DFT results

Q: What does DFT (PBEsol) give for vanadium substituting for Mo (site 1 of 2) in MgMo₂O₈Zn (space group P2, #3) (1 in every 4 substituted)?
A: The net spin moment of the cell is 0.998 μB and the largest spin moment on one atom is 0.159 μB.

Q: What does DFT (PBEsol) give for Ag(Hg) (site 1 of 2) in AlHg₂LiSe₄ (space group I-4, #82) (1 in every 10 substituted) (remark: doubtful)?
A: The net spin moment of the cell is 0.387 μB and the largest spin moment on one atom is 0.051 μB.

Q: What does mBEEF give for a neutral Zn vacancy (site 3 of 8) in Zn8S5SeTe2 (space group P3m1) (48-atom cell) (remark: doubtful)?
A: The net spin moment of the cell is 0.250 μB and the largest spin moment on one atom is 0.151 μB.

Q: What does DFT-LDA give for Co(Ga) in AlCaGaS₄ (space group C2/c, #15) (1 in every 6 substituted)?
A: The net spin moment of the cell is 4 μB and the largest spin moment on one atom is 2.407 μB.

Q: What does DFT (PBEsol) give for a neutral Mg-on-Si antisite in a sheet of MgSnSi2O6 (30-atom cell)?
A: The net spin moment of the cell is 2 μB and the largest spin moment on one atom is 0.127 μB.

Task: estimate the DFT (r2SCAN) result for Baᵢ× in BaCoSi (space group P4/nmm, #129) (supercell size: 24 atoms) (remark: doubtful).
Answer: net spin moment of the cell 1.655 μB

Task: estimate the DFT (r2SCAN) result for a neutral H interstitial in BaSrAl4O8 (space group Imm2) (28-atom cell) (remark: doubtful: this method may have relaxed the cell to another structure than the given one).
Answer: net spin moment of the cell 1 μB and largest spin moment on one atom 0.298 μB

Task: estimate the DFT (r2SCAN) result for Ge(P) in Ag₂BaP₂Sr (space group P-3m1, #164) (1 in every 8 substituted) (remark: doubtful: the moment doesn't fit the electron count, so bands are partly filled on this k-mesh).
Answer: net spin moment of the cell 0.537 μB and largest spin moment on one atom 0.095 μB

Task: estimate the DFT (r2SCAN) result for As(S) (site 5 of 5) in MgS₅TeZn₅ (space group P3m1, #156) (1 in every 15 substituted) (remark: doubtful).
Answer: net spin moment of the cell 0.500 μB and largest spin moment on one atom 0.064 μB

Task: estimate the DFT (r2SCAN) result for Sc(Ti)× in Ba₃O₉ScTi₂ (space group P-3m1, #164) (supercell size: 30 atoms) (remark: doubtful).
Answer: net spin moment of the cell 2.994 μB

Q: What does DFT (PBEsol) give for V(Al)× in Al₂Cs₂O₉P₂ (space group P-1, #2) (supercell size: 45 atoms)?
A: The net spin moment of the cell is 3 μB and the largest spin moment on one atom is 0.705 μB.

Task: estimate the DFT-LDA result for Mo(Hg) in stannite-type Cu₂GeHgS₄ (1 in every 4 substituted) (remark: doubtful: the moment doesn't fit the electron count, so bands are partly filled on this k-mesh).
Answer: net spin moment of the cell 0.505 μB and largest spin moment on one atom 0.300 μB

Q: What does GAM give for Fᵢ× in HfO₆Sr₂Ti (space group C2/m, #12) (supercell size: 30 atoms)?
A: The net spin moment of the cell is 1 μB and the largest spin moment on one atom is 0.420 μB.

Q: What does DFT (r2SCAN) give for Ge(As) in As₂BaO₁₁Ta₂ (space group R-3m, #166) (doped with 12.5% germanium)?
A: The net spin moment of the cell is 1 μB.

Q: What does DFT-LDA give for Sn(Au) in AuPO₄ (gold(III) phosphate) (space group C2/c, #15) (1 in every 6 substituted)?
A: The net spin moment of the cell is 1 μB and the largest spin moment on one atom is 0.491 μB.

Q: What does DFT (PBEsol) give for V(F)× in CrFLi₂O₂ (space group P-3m1, #164) (supercell size: 24 atoms) (remark: not the ground state)?
A: The net spin moment of the cell is 11 μB and the largest spin moment on one atom is 2.439 μB.

Q: What does DFT (r2SCAN) give for Ti(Al) in AlIn₄Sb₅ (space group I-4, #82) (1 in every 4 substituted)?
A: The net spin moment of the cell is 1 μB and the largest spin moment on one atom is 0.950 μB.

Q: What does WC give for H(O) in antifluorite lithia (1 in every 16 substituted)?
A: The net spin moment of the cell is 0.926 μB and the largest spin moment on one atom is 0.015 μB.

Task: estimate the DFT (PBEsol) result for H(O) (next to 4 Al) in CaTi2O4-type magnesium aluminum oxide (1 in every 40 substituted).
Answer: net spin moment of the cell 1 μB and largest spin moment on one atom 0.107 μB

Q: What does DFT (PBEsol) give for Mg substituting for Zr in monoclinic ZrO2 (space group P21/c) (1 in 8)?
A: The net spin moment of the cell is 2 μB and the largest spin moment on one atom is 0.452 μB.

Q: What does TASK give for a neutral Th vacancy in ThNAt (space group P4/nmm) (24-atom cell)?
A: The net spin moment of the cell is 3.993 μB and the largest spin moment on one atom is 0.450 μB.

Q: What does DFT (r2SCAN) give for Ge(Mn)× in MnGeO₃ (manganese metagermanate) (space group Cmcm, #63) (supercell size: 30 atoms) (remark: not the ground state)?
A: The net spin moment of the cell is 25 μB and the largest spin moment on one atom is 4.551 μB.

Task: estimate the r2SCAN+D3(BJ) result for a neutral Ga vacancy (site 1 of 3) in Cu4Ga3AlO8 (space group P2/m) (32-atom cell).
Answer: net spin moment of the cell 3 μB and largest spin moment on one atom 0.230 μB

Q: What does DFT (r2SCAN) give for Al substituting for Mn (site 2 of 2) in MnBi2S4 (space group P-1) (1 in 4) (remark: not the ground state; doubtful: the moment doesn't fit the electron count, so bands are partly filled on this k-mesh)?
A: The net spin moment of the cell is 14.75 μB and the largest spin moment on one atom is 4.452 μB.

Q: What does DFT (r2SCAN) give for a neutral Pd vacancy in K2PdF4 (space group P4/mmm) (28-atom cell) (remark: doubtful: the moment doesn't fit the electron count, so bands are partly filled on this k-mesh)?
A: The net spin moment of the cell is 1.665 μB and the largest spin moment on one atom is 0.308 μB.

Task: estimate the DFT (r2SCAN) result for Hf(Al)× (site 2 of 2) in Al₂Hf₃O₁₂Sr₃ (space group R3, #146) (supercell size: 40 atoms).
Answer: net spin moment of the cell 0.907 μB and largest spin moment on one atom 0.103 μB

Task: estimate the DFT (r2SCAN) result for N(O) (site 1 of 3) in PbSnO₃ (lead metastannate) (space group C2/c, #15) (1 in every 24 substituted).
Answer: net spin moment of the cell 1 μB and largest spin moment on one atom 0.629 μB

Q: What does hybrid DFT (HSE06) give for Mg(Na) in Ba₂H₆LiNa (space group P4/mmm, #123) (1 in every 4 substituted) (remark: doubtful)?
A: The net spin moment of the cell is 0.250 μB and the largest spin moment on one atom is 0.006 μB.

Task: estimate the vdW-DF2 result for Si substituting for Sb (site 3 of 3) in ScGeSb3Te7 (space group P3m1) (1 in 9) (remark: doubtful: the moment doesn't fit the electron count, so bands are partly filled on this k-mesh).
Answer: net spin moment of the cell 0.558 μB and largest spin moment on one atom 0.058 μB

Q: What does DFT (r2SCAN) give for V(P)× (site 2 of 5) in Al₃GaInP₅ (space group Cm, #8) (supercell size: 30 atoms)?
A: The net spin moment of the cell is 1 μB and the largest spin moment on one atom is 0.075 μB.

Task: estimate the DFT (r2SCAN) result for Au(Ru) (site 1 of 2) in Ge₄NiPtRu₂ (space group Pm, #6) (doped with 12.5% gold) (remark: doubtful: the moment doesn't fit the electron count, so bands are partly filled on this k-mesh).
Answer: net spin moment of the cell 1.401 μB and largest spin moment on one atom 0.348 μB

Q: What does DFT (PBEsol) give for Ti(Nb) in Li₂NbO₆Ta (space group P4mm, #99) (1 in every 4 substituted) (remark: doubtful)?
A: The net spin moment of the cell is 0.104 μB and the largest spin moment on one atom is 0.012 μB.